Simulation summary

Within r²SCAN, monoclinic Ca2IrGa2 (space group C2/m, monoclinic) is found to have an elastic tensor component C46 of 1.5 GPa.

rhombohedral SrAg4Br8 (space group R-3m, rhombohedral) was studied in r2SCAN+rVV10, where its theoretical band gap Eg equals 0.00 eV.

Within r2SCAN+rVV10, cubic Bi3SbAs4 (space group Pm-3m, cubic) is found to have a shear modulus G of 43.9 GPa, an E-modulus of 110 GPa, a Poisson's ratio σ of 0.25, a density ρ of 8.39 g/cc, an incompressibility K of 72.7 GPa and an elastic anisotropy (universal index) of 2.0.

TbFe3(BO3)4 (space group R32) was studied in r2SCAN+U, where its average Bader charge of Tb equals 2.29 e, its average Bader charge of Fe equals 2.02 e, its average Bader charge of B equals 2.42 e and its average Bader charge of O equals -1.50 e.